First-principles data

interstitial H near the Ge(001)/HfO2 interface, Δz = 3.9 Å into Ge from interface 1 (top (001) face, Ge against HfO2), 1 Ge bonded in the +1 state, 1 Ge in the -1 state
functional: HSE06
remark: one site in one model; shallow levels aren't counted; includes a wider rearrangement of the stack; its depth differs with its charge
stable charge across the gap of Ge: 1 e

added O atom at a regular Ge-Ge bond near the GeO2/Ge(001) interface, 1.1 Å from interface 1 on the Ge side
functional: TASK
remark: one site in one model; shallow levels aren't counted
stable charge across the gap of Ge: 0.00 e

oxygen vacancy near the SiO2/Ge(001) interface, 0.4 Å from interface 2 into the Ge, bonded to 2 Ge atoms
functional: r²SCAN
remark: one site in one model; shallow levels aren't counted
stable charge across the gap of Ge: 0.00 e